DFT results

AgCo (P-6m2, no. 187) was studied in WC, where its net moment equals 0.8 μB/atom.

Mn3Ni (Pm-3m, no. 221) was studied in DFT-r2SCAN (remark: not the ground state), where its net moment equals 2.2 μB/atom.

Co21In2Ge6 (Fm-3m) was studied in DFT-PBE, where its net moment equals 0.7 μB/atom.

Ag2O10V3Y2 (I4/mmm, no. 139) was studied in PBE+U, where its net moment equals 0.2 μB/atom.